First-principles data

## Ni₃P in I4̄, No. 82
HSEsol results
cell length a: 8.886 angstrom
lattice constant c: 4.243 angstrom
measured: a = 8.956 Å (Ni3P type, annealed at 850 °C, in Ni-P-Sn multiphase sample, XRD)

## YB4 in P4/mbm
r²SCAN results
cell length a: 7.102 angstrom
lattice constant c: 4.016 angstrom
measured: a = 7.098, c = 4.018 Å (UB4 type, 298 K)